Formula & Symmetry & Method & Result \\
\hline
barium bismuth oxide Ba$_2$Bi$_2$O$_5$ & P2$_1$/c, #14 & DFT (r2SCAN) & density 7.56 g/cm³; energy above competing phases -21 meV/atom; cohesive energy 4.63 eV/atom \\
intermetallic Ca$_2$Ag$_5$Zn$_5$ & Pmmm, #47 & DFT (r2SCAN) & density 6.97 g/cm³; energy above competing phases 1 meV/atom; cohesive energy 2.38 eV/atom; states at Fermi level 0.42 per eV per atom \\
intermetallic CaScBi & I4/mmm, #139 & DFT (r2SCAN) & density 5.62 g/cm³; energy above competing phases -6 meV/atom; cohesive energy 3.62 eV/atom; states at Fermi level 0.46 per eV per atom \\
cadmium zinc sulfide Cd$_2$ZnS$_3$ & Imm2, #44 & r²SCAN+rVV10 & density 4.66 g/cm³; energy above competing phases 11 meV/atom; cohesive energy 3.09 eV/atom \\